Calculated properties

formula, case, theory, remark, average length of the stretching bonds [Å]
α-cristobalite SiO2(101) with 4.9 single silanols per nm², "band of the O-H stretch of OH bonded to Hf and Si (one mode per cell) at the reacting site after the step Hf-O-H* + Ti(OMe)4 → Hf-O-Ti(OMe)3* + MeOH (earlier: HfCl4 binds at O-H and loses Cl as HCl, then H2O replaces the grafted group's Cl with OH, releasing HCl (three times)), 1.6 nm² cell", PBEsol, the product may have lower forms, 0.979
clean monoclinic HfO₂(-111) surface, "band of the symmetric Mo-F stretch of F bonded to Mo (one mode per cell) at the reacting site after the step MoF6 → MoF5* + F*, 1.3 nm² cell", PBEsol, "other bonds also changed, which the equation doesn't show; the product may have lower forms", 1.845